Computed values

[r2SCAN meta-GGA] W substituting for Al at the coincidence interface of RuAl(110) with N-terminated TiN(111), substituting on the most compressed Al site, one solute atom per 1.64 nm², matched at 13:21 surface cells, rotated by 11.3°, TiN strained by 1.7% and -1.2% (remark: not checked against measurements; an idealized interface, with no sites tried inside the TiN): segregation energy relative to a substitutional site in bulk RuAl (negative = favorable segregation) = 0.48 eV
[r2SCAN meta-GGA] RuAl (CsCl prototype), Σ5 (210)[001] symmetric tilt GB, W on Al site, substituting for Al 3.5 Å from the boundary plane, one solute atom per 1.19 nm² (remark: not checked against measurements): segregation energy relative to a substitutional site in bulk RuAl (negative = favorable segregation) = 0.27 eV